## OH-terminated α-cristobalite SiO2(101) with 4.9 single Si-OH groups per nm², band of the O-H stretch of weakly hydrogen-bonded OH bonded to Si (one mode per cell) at the reacting site before the step O-HfCl3* + H → O-HfCl2* + HCl (earlier: HfCl4 binds at O-H and loses Cl as HCl), 1.6 nm² surface cell
r²SCAN+rVV10 results
average length of the stretching bonds: 0.963 Å
interatomic force constant along the bond axis, from the Cartesian Hessian: 48.8 eV/Å²
H···Cl hydrogen-bond length: 2.59 Å